First-principles data

crystal & space group & system & method & remark & result \\
\hline
CoZrGe(112) & Pnma, #62 & - & DFT (r2SCAN) & - & surface energy 2.0 J/m2 \\
Y4GaN3 & P63/mmc & neutral Ga vacancy, Ga-rich & DFT (r2SCAN) & - & formation energy 1.5 eV \\
CoFe4As4H & I4/m, #87 & - & DFT (r2SCAN) & - & formation energy 0.0 eV/atom \\
Sc15GdBa16O40 & P1, #1 & - & DFT (r2SCAN) & the magnetic order is undecided & largest atomic moment 6.84 μB; magnetisation 0.07 T; lead of parallel spins over the best other order 0.0 meV per magnetic atom \\
AlIn4As5 & R3m, #160 & - & r2SCAN+rVV10 & - & formation energy -0.4 eV/atom \\
Cu3RbS2 & P-3m1, #164 & substitutional Ni impurity at the Cu site (NiCu) & the study of a defect in DD-RSH-CAM (with r2SCAN's lattice and size correction) & - & defect's donor level by DD-RSH-CAM, below the conduction-band bottom 2.27 eV; defect's deepest level by DD-RSH-CAM, from the nearer band edge 1.67 eV \\
WScN3 & I4/m, #87 & - & DFT (r2SCAN) & - & density 6.62 g/cm³; cohesive energy 6.30 eV/atom \\
Tl2NdCa(100) & P4/mmm, #123 & - & RPBE & - & adsorption energy of N by RPBE -0.79 eV \\
Li2NbO3 & Immm & - & r2SCAN+rVV10 & - & volume 9 Å³/atom \\
CaBaS2 & R-3m, #166 & - & DFT (r2SCAN) & - & net magnetic moment 0.0 μB/atom \\
V2Mo2O11 & Pmn21 & - & DFT (r2SCAN) & - & shear modulus 44 GPa; Young's modulus 112 GPa \\
BaNd2Ir2H12Te & P21/m & - & DFT (r2SCAN) & - & shear modulus 33 GPa; Young's modulus 82 GPa \\
V2WC3 & Immm & - & DFT (r2SCAN) & - & volume 9 Å³/atom \\
γ′-AlCu3 & - & - & r2SCAN+rVV10 & - & density 7.58 g/cm³; energy above competing phases -2 meV/atom; cohesive energy 4.23 eV/atom; states at Fermi level 0.32 per eV per atom \\
IrNi2La2 & C2/m, #12 & - & DFT (r2SCAN) & - & density 9.41 g/cm³; cohesive energy 5.13 eV/atom; states at Fermi level 0.533 per eV per atom \\
Ir3YLa5(001) & Cm, #8 & - & RPBE & - & adsorption energy of CO by RPBE -1.13 eV \\
Ga3InO6 & Cm, #8 & - & DFT (r2SCAN) & - & bulk modulus 164 GPa \\
WNbTe4 & Cm, #8 & - & r2SCAN+rVV10 & - & mean surface energy of the equilibrium shape 0.42 J/m²; share of the equilibrium shape on its main form of face 53 %; flatness of the equilibrium shape 2.87; elongation of the equilibrium shape 1.03; sphericity of the equilibrium shape 0.77; formation energy of a 5 nm particle -0.205 eV per atom \\
Cu2CdGe4S10 & I-42d & S vacancy & the study of a defect in HSE06 (on r2SCAN's structures) & - & defect's acceptor level by HSE06, above the valence-band top 1.01 eV; distance of the anion vacancy's deepest level from a band edge, by HSE06 1.07 eV \\
Pd2Sc23Ga7O48 & P1 & - & hybrid DFT (HSE06) & - & calculated band gap 2.2 eV \\
In3Cu4Si4BS16 & P-4, #81 & - & hybrid DFT (HSE06) & - & calculated band gap with spin-orbit coupling 3.03 eV \\
WTaCsN4(0001) & R-3m, #166 & - & r2SCAN+rVV10 & - & surface energy 0.2 J/m2 \\
VW & Fd-3m & - & DFT-PBEsol & - & density 13.61 g/cm³; energy above competing phases 1 meV/atom; states at Fermi level 0.90 per eV per atom \\
TiTc2Si & Fm-3m & - & DFT (r2SCAN) & - & bulk modulus 245 GPa \\
NiSc2Si6 & Cmmm, #65 & - & DFT (r2SCAN) & - & bulk modulus 106 GPa \\
Sn22FeSbO48 & Cmm2, #35 & - & DFT (r2SCAN) & - & bulk modulus 206 GPa \\
Ti4C3N(01-18) & R-3m, #166 & - & DFT (LDA) & - & work function 4.2 eV \\
Al4CdAs2Se4 & C222, #21 & - & r2SCAN+rVV10 & - & net magnetic moment 0.0 μB/atom \\
Tl3Cu7Mg16Al6Se32 & P-42m & - & r2SCANh & - & calculated band gap with spin-orbit coupling 1.59 eV; density 4.30 g/cm³; energy above competing phases 46 meV/atom \\
Sr2Nb7O10 & I4/mmm & - & DFT (r2SCAN) & - & shear modulus 110 GPa; Young's modulus 278 GPa \\
Hf3N4 & I4/mmm, #139 & - & DFT (r2SCAN) & - & net magnetic moment 0.0 μB/atom \\
Ba7Bi8TeCl40 & P2 & no spin & HSEsol & - & formation energy -1.6 eV/atom \\